Computed values

Calculations on tetragonal SnFe₄V₂Ge in P4/mmm with r2SCAN yield a magnetic moment of 0.00 μB/atom.

With r2SCAN+U, we obtain for monoclinic Mn₃SrO₄ in C2/m a heat of formation of -2.23 eV atom⁻¹.

With r2SCAN+rVV10, we obtain for monoclinic In₂GeSe₅ in P2₁/c a cell volume per atom of 33.6 Å³/atom.

Calculations on hexagonal In₄LaSr in P6̄m2 with r2SCAN yield a heat of formation of -0.61 eV atom⁻¹.

With r2SCAN, we obtain for ScPt2Zn in Fm-3m a calculated energy gap of 0.00 eV.

With PBEsol+DMFT at 600 K with a fixed double counting, paramagnetic, we obtain for tetragonal SnCo₄Sc₂Ge in P4/mmm (double counting: fixed, bands: pbesol, kelvin: 600) a charge gap of the paramagnetic DMFT solution of 0.0 eV, a DMFT mass renormalization of 1.88, a γ per formula unit (DMFT) of 62.2 mJ/(mol K²), a largest PM-state long-lived site magnetic moment along one axis calculated with DMFT of 0.43 μB and a maximum instantaneous local moment along a single axis (DMFT) of 1.42 μB.

With r2SCAN+U, we obtain for CuFeTeO5F in Pna21 a density of 5.86 g cm⁻³ and a decomposition energy ΔEd (compound minus competing phases) of 16 meV per atom.

Calculations on monoclinic Al₂MnCaO₆ in C2/m with r2SCAN+U+rVV10 yield a magnetic moment of 0.00 μB/atom.